DFT results

crystal, symmetry, system, method, remark, result
TaC, "P3m1, No. 156", pressurized to 6 GPa, rev-vdW-DF2, -, computed energy band gap 0.00 eV
GeCO4, "P2, No. 3", -, DFT-PBEsol, -, volume per atom 10.1 Å3/atom
CdZn4Se5, "R3m, No. 160", "biaxial ε∥ = -1%, (0001) plane", DFT-PBEsol, -, volume per atom 23.2 Å3/atom
Ba2ZrSnO6, "P4/mmm, No. 123", "(001) biaxial strain, ε∥ = +1%, ε⊥ = 0", rigid-ion Morse (force field), -, min. optical phonon freq. at Γ (imag. as negative) 93.16 1/cm
ScLuO3, "P3m1, No. 156", -, SevenNet-l3i5+D3(BJ) (machine-learned potential), without LO-TO splitting, highest-frequency Γ mode without LO–TO splitting 538 1/cm
Co2HfSi2, "I4/mmm, No. 139", pressurized to 4 GPa, DFT-PBE, -, volume per atom 13.2 Å3/atom
TiSi, Cmmm, +4.5% biaxial strain in the (010) plane, PET-OMat-S (machine-learned potential), -, min. optical phonon freq. at Γ (imag. as negative) 199.0 1/cm
Cd3Hg2S3Se2, "R3m, No. 160", -, AM05, doubtful: it includes the strain energy of another functional's geometry, formation enthalpy -0.41 eV atom⁻¹